DFT results

| Formula | System | Functional | Remark | Maxwell-averaged electron ionisation rate coefficient ⟨σv⟩ at Te = 2 eV [m³/s] | Maxwell-averaged electron ionisation rate coefficient ⟨σv⟩ at Te = 3 eV [m³/s] | Maxwell-averaged electron ionisation rate coefficient ⟨σv⟩ at Te = 5 eV [m³/s] | Maxwell-averaged electron ionisation rate coefficient ⟨σv⟩ at Te = 10 eV [m³/s] |
|---|---|---|---|---|---|---|---|
| gaseous GeMeF2 | name: difluoro(methyl)germanium | binary-encounter-Bethe (BEB) theory on Hartree-Fock orbitals with an ωB97M-V threshold | not checked against measurements | 1.1e-16 | 8.7e-16 | 6.3e-15 | 3.9e-14 |
| gaseous As(SH)3 | name: tris(sulfanyl)arsine | binary-encounter-Bethe (BEB) theory on Hartree-Fock orbitals with an ωB97M-V threshold | not checked against measurements | 6.4e-16 | 4.7e-15 | 2.7e-14 | 1.3e-13 |
| gaseous In(OAc)2 | name: bis(acetato)indium | binary-encounter-Bethe (BEB) theory on Hartree-Fock orbitals with an ωB97M-V threshold | not checked against measurements | 3e-16 | 2.3e-15 | 1.6e-14 | 9.3e-14 |
| gaseous IrOI | name: iodooxoiridium | binary-encounter-Bethe (BEB) theory on Hartree-Fock orbitals with an ωB97M-V threshold | not checked against measurements; its ionization threshold is unsure; Hartree-Fock's electronic state may differ from DFT's; a ground state's spin is unsure; spin-contaminated | 3.8e-16 | 2.9e-15 | 1.8e-14 | 8.4e-14 |
| gaseous AuMe | name: methylgold | binary-encounter-Bethe (BEB) theory on Hartree-Fock orbitals with an ωB97M-V threshold | not checked against measurements; Hartree-Fock's electronic state may differ from DFT's | 2.8e-16 | 2.2e-15 | 1.3e-14 | 6.7e-14 |
| gaseous ScBr | name: scandium monobromide | binary-encounter-Bethe (BEB) theory on Hartree-Fock orbitals with an ωB97M-V threshold | not checked against measurements; Hartree-Fock's electronic state may differ from DFT's; a ground state's spin is unsure | 1.6e-15 | 7.2e-15 | 2.9e-14 | 9.9e-14 |
| gaseous Si(OMe)2(OtBu) | name: (tert-butoxo)dimethoxosilicon | binary-encounter-Bethe (BEB) theory on Hartree-Fock orbitals with an ωB97M-V threshold | not checked against measurements | 5.4e-16 | 3.7e-15 | 2.4e-14 | 1.4e-13 |
| gaseous ZrCl3I | name: trichloroiodozirconium | binary-encounter-Bethe (BEB) theory on Hartree-Fock orbitals with an ωB97M-V threshold | not checked against measurements; Hartree-Fock's electronic state may differ from DFT's | 4.4e-16 | 3.8e-15 | 2.6e-14 | 1.3e-13 |